Simulation summary

Formula, System, Method, Remark, Result
N diffusion along the coherent interface of Ir(111) with Ru(0001), "matched at 1:1 surface cells, rotated by 0°, Ru strained by 0.5% and 0.5%", RPBE, the same calculation in r2SCAN missed its lab check; an idealized interface, energy of the substitutional N above the most stable state of N there 0.98 eV; energy of the interstitial N above the most stable state of N there 0.00 eV
N diffusion along the Σ7 (321)[-111] symmetric tilt grain boundary in bcc Ta, -, r²SCAN, this method missed its lab check, energy of the substitutional N above the most stable state of N there 1.44 eV; energy of the interstitial N above the most stable state of N there 0.00 eV
N diffusion along the Σ3 (112)[1-10] symmetric tilt grain boundary in bcc W, -, RPBE, the same calculation in r2SCAN missed its lab check, energy of the substitutional N above the most stable state of N there 1.95 eV; energy of the interstitial N above the most stable state of N there 0.00 eV
diffusive transport of nitrogen along the Ir(111)/TiN(111) coincidence interface (TiN terminated by Ti), "matched at 16:13 surface cells, rotated by 13.9°, TiN strained by 0.8% and 0.8%", r²SCAN, this method missed its lab check; an idealized interface, energy of the substitutional N above the most stable state of N there 0.80 eV; energy of the interstitial N above the most stable state of N there 0.00 eV
N diffusion along the coincidence interface of Mo(110) with bcc Ta(110), "matched at 9:8 surface cells, rotated by 19.5°, Ta strained by 1.1% and 1.1%", PBEsol, the same calculation in r2SCAN missed its lab check; an idealized interface; an atom of the conductor has entered the other material, energy of the substitutional N above the most stable state of N there 1.24 eV